Calculated properties

formula  space group  case  functional  remark  result
La2Rh3Ge (10-10) surface  P6_3/mmc, no. 194  film 4.9 angstroms in thickness  HSE  -  electronic density of states near the Fermi level (within about 0.2 eV) 0.785 states/eV per atom
TiNb2Ru6Al3  Immm  (001) surface, 19.4 Å film  HSE  -  electronic density of states near the Fermi level (within about 0.2 eV) 0.253 states/eV per atom
Y3Au5  P-62m  (10-10) surface, 18.9 Å film  r²SCAN  -  electronic density of states near the Fermi level (within about 0.2 eV) 0.658 states/eV per atom
Ba6O5F (010) surface  C2/m, no. 12  film 5.8 angstroms in thickness  GGA-PBEsol  -  electronic density of states near the Fermi level (within about 0.2 eV) 0.309 states/eV per atom
Fe3Al2 (010) surface  Fdd2, no. 43  film 12.3 angstroms in thickness  HISS  doubtful: the cells may differ in a second way, such as a distortion that only some of them made, so their differences needn't come from the stated change  electronic density of states near the Fermi level (within about 0.2 eV) 0.216 states/eV per atom; degree of spin polarisation around E_F -0.52 %; largest single-site spin moment (m_max) 2.952 μ_B
Sc3NiAl3Si2  -  (10-10)-oriented film, thickness t ≈ 11 Å (ordered-cell indices), Y substitution at the outermost Sc sites  HSE  -  electronic density of states near the Fermi level (within about 0.2 eV) 0.186 states/eV per atom
Sc5BiSe4 (010) surface  Immm, no. 71  film 8.3 angstroms in thickness  BEEF-vdW  -  electronic density of states near the Fermi level (within about 0.2 eV) 0.586 states/eV per atom
Sc4Pt2CuZn  R-3m  -  GGA-PBEsol  -  electronic density of states near the Fermi level (within about 0.2 eV) 0.624 states/eV per atom; arithmetic mean of the Voigt and Reuss shear moduli 44.21 GPa; isotropic Young's modulus in the Voigt–Reuss–Hill (VRH) scheme 118.4 GPa; elastic modulus C11 189.0 GPa; elastic modulus C12 93.37 GPa; elastic modulus C13 84.36 GPa
Li2NiIn (110) surface  F-43m, no. 216  film 8.7 angstroms in thickness  r²SCAN  -  electronic density of states near the Fermi level (within about 0.2 eV) 0.531 states/eV per atom
CaAg2ZnF8 (010) surface  C2/m, no. 12  film 10.3 angstroms in thickness  r²SCAN+SOC  -  electronic density of states near the Fermi level (within about 0.2 eV) 0.486 states/eV per atom
Sc2Cr2CSi2 (010) surface  C2/m, no. 12  film 8.6 angstroms in thickness  HSE  -  electronic density of states near the Fermi level (within about 0.2 eV) 0.280 states/eV per atom
Ca3Zn4 (010) surface  Immm, no. 71  film 4.4 angstroms in thickness  r²SCAN+rVV10  -  electronic density of states near the Fermi level (within about 0.2 eV) 0.668 states/eV per atom
HfTa2Ge2 (101) surface  P4/mbm, no. 127  film 12.5 angstroms in thickness  vdW-DF3-opt1  -  electronic density of states near the Fermi level (within about 0.2 eV) 0.480 states/eV per atom
Al2PAs (11-20) surface  R-3m, no. 166  film 9.0 angstroms in thickness  GGA-PBEsol  -  electronic density of states near the Fermi level (within about 0.2 eV) 0.156 states/eV per atom
BaPt2GeBi  P2_1/m, no. 11  -  HISS  -  electronic density of states near the Fermi level (within about 0.2 eV) 0.271 states/eV per atom
Sc3PdAl3Si2  P-62m, no. 189  -  OFR2  -  electronic density of states near the Fermi level (within about 0.2 eV) 0.407 states/eV per atom